Simulation summary

[r2SCAN] ScZr₃(202̄1) surface in P6₃/mmc: adsorption energy of intact H₂ (r²SCAN) = -0.19 eV
[r2SCAN+rVV10] BaFMnP in P4/nmm: formation energy per atom = -2.27 eV per atom
[a search for surface states (r2SCAN)] O₃PaTl in Pm3̄m: calculated extension of empty surface states into the gap from the conduction band edge = 0.00 eV, calculated extension of filled surface states into the gap from the valence band edge = 0.00 eV, calculated combined extension of occupied and unoccupied surface states into the gap = 0.00 eV
[r2SCAN] WC-type SeZr(101̄0) surface: surface energy γ = 1.49 J/m2
[r2SCAN] CeNi₂Sn₂ in P4/nmm: density = 8.27 g cm⁻³, E_hull (compound itself excluded from the hull) = 5 meV atom⁻¹, cohesive energy Ec = 4.50 eV per atom, density of states at the Fermi energy = 0.65 per eV per atom
[r2SCAN+rVV10] α-dineodymium trisulfide(010) surface, against: water (remark: 4f levels left out): semilocal ionization energy = 5.38 eV, electron affinity (semilocal DFT) = 4.46 eV, conduction-band margin for HER at pH 7 without a hybrid functional = -0.43 eV, VBM depth below the O₂/H₂O level at pH 7 (semi-local functional) = 0.12 eV, lesser of the H₂ and O₂ evolution margins in neutral water without hybrid-functional correction = -0.43 eV
[HSE06] CaF₆Ge in R3̄: calculated electronic band gap = 9.01 eV
[r2SCAN] CoGeAs in Pmn21 (remark: the magnetic order is undecided): net magnetic moment μ = 0.08 μ_B/atom
[r2SCAN] B20 cobalt monosilicide(210) surface in P2₁3, non-spin-polarized: surface energy γ = 2.27 J/m2
[r2SCAN] Al₃Co₃Si in R3̄m: largest local moment = 0.51 μ_B, magnetisation μ0M = 0.19 T, abs((N_↑ − N_↓)/(N_↑ + N_↓)) at EF = 20 %, magnetic energy difference ΔE = E_other − EFM (lowest-energy other order) = 12 meV per magnetic atom
[LDA] AgLa(211) surface in Pm3̄m (remark: perhaps lowered by a distortion): surface energy γ = 1.00 J/m2
[r2SCAN] Fe5Al2Si in I4/mmm: bulk modulus B0 = 140 GPa
[r2SCAN] Dy2Fe14Al3 in R-3m, (10-10) surface: vacuum work function = 3.93 eV
[r2SCAN+rVV10] AgIn₂SbTe₂ in Cm: bulk modulus B0 = 44 GPa
[r2SCAN+rVV10] CsI₅ in Cmcm: density = 4.59 g cm⁻³, E_hull (compound itself excluded from the hull) = 35 meV atom⁻¹, cohesive energy Ec = 1.95 eV per atom
[r2SCAN+rVV10] Zn2InPN4 in Pc (remark: no self-trapped carrier was found): energy gain upon hole self-trapping = 0.00 eV
[r2SCAN+rVV10] CaNdTe₂ in P4/nmm: modulus of rigidity = 29 GPa, elastic modulus (E) = 75 GPa
[r2SCAN] ErMnSi in Pnma: modulus of rigidity = 61 GPa, elastic modulus (E) = 148 GPa
[r2SCAN] InNZr₃ in Cmcm: resistivity–MFP product = 17.7 10⁻¹⁶ Ω m², ρ0λ along the optimal transport axis = 9.3 10⁻¹⁶ Ω m², resistivity scaling figure of merit ρ0 × λ (worst axis) = 51.0 10⁻¹⁶ Ω m², spin polarization of the current (negative for minority spin) = 0.00 %
[r2SCAN] Lu2Pd2Sn in P4/mbm, (310) surface: vacuum work function = 4.01 eV
[r2SCAN] Pd4B in C2/c, (010) surface: surface energy γ = 1.60 J/m2
[r2SCAN] Cu₂P₂Zr in P3̄m1: equilibrium crystal shape (ECS) elongation = 1, flatness of the crystal's equilibrium form = 1.14, fraction of the Wulff shape covered by the predominant {hkl} family = 81 %, weighted surface energy of the Wulff shape = 0.745 J/m2, E_f of a 5 nm nanoparticle = -0.673 eV per atom, equilibrium morphology sphericity = 0.84
[HSE06] AsC₇S₈Y₁₆ in P1̄: net magnetic moment μ = 0.00 μ_B/atom
[r2SCAN] CoIn₄La in Cmcm: calculated electronic band gap = 0.00 eV